| Crystal | Symmetry | Case | Functional | Remark | Result |
|---|---|---|---|---|---|
| SnSTe | I2₁2₁2₁ | - | WC | - | calculated smallest direct gap 1.071 eV |
| Sn₄S₆TeSe | P3m1 | - | r2SCAN+D3(BJ) | - | hole mass (harmonic mean over directions) 0.539 m_e; highest zone-centre vibration of the computed cell 321.9 cm⁻¹; energy of mixing from Sn2S3Se and Sn2S3Te in the P-3m1 structure 3.041 meV/atom |
| BaAgZnAl₂ | Imm2 | - | PET-MAD-S 1.6 (machine-learned potential) | - | bulk modulus 47 GPa |
| AgYO₂ | P6₃/mmc | at the lattice parameters of KYO₂ | HSE06 | - | calculated band gap 2.33 eV |
| GeSi5C2 | Pmm2 | +3.6% uniaxial strain along [100] | r²SCAN | - | lattice constant a 3.455 Å; lattice constant b 3.597 Å; lattice constant c 9.769 Å; density 3.243 g/cm³; mean distance to the nearest neighbour 2.108 Å; shortest distance from Si to its first shell of neighbours 1.970 Å |
| MgTl | Pm3̄m | at the lattice parameters of LiTl | LDA (VWN) | - | density of states within about 0.2 eV of the Fermi level 0.304 states/eV per atom; mean Fermi velocity 16.48 10⁵ m/s |
| AuAlSeTe | I2₁2₁2₁ | - | PET-MAD-S 1.6 (machine-learned potential) | - | lowest optical phonon at the zone centre (negative if imaginary) -29.78 cm⁻¹ |
| Cd₆S₅Te | Cm | - | vdW-DF2 | doubtful: it includes the strain energy of another functional's geometry | formation energy -0.64 eV per atom |
| MoTiSiGe₃ | C2 | (010) in-plane biaxial strain of -0.75% | optB88-vdW | - | calculated band gap 0.00 eV |
| Cu2ZrTe3 | C2/m | at 2 GPa | GGA-PBEsol | - | volume 23.1 Å³ per atom |
| ordered YSb₀.₅As₀.₅ | P4/mmm | - | vdW-DF-C09 | - | energy of mixing from YSb and YAs in the Fm-3m structure 56.23 meV/atom |
| Ti | P6/mmm | +1.5% uniaxial strain along [0001] | GFN1-xTB (tight binding) | - | energy relative to the unstrained cell 3.450 meV/atom; uniaxial stress, positive in tension 2.938 GPa |